Simulation summary

formula; theory; work of separation [J/m²]; shortest distance across [Å]; interface dipole [eV]
SnF4(001) [I4/mmm] grown on BaWO4(001) [I4_1/a]; r2SCAN+rVV10; 0.480; 2.75; 0.149
KCl(100) [Fm-3m] grown on ZnCl2(010) [Pna2_1]; r2SCAN+rVV10; 0.404; 2.41; -2.70
ZnSe(110) [F-43m] grown on GaP(110) [F-43m]; r2SCAN+rVV10; 1.56; 2.30; -0.0756
Sr2Nb2O7(010) [Cmc2_1] grown on SnO(001) [P4/nmm]; r2SCAN+rVV10; 0.350; 3.51; 0.0487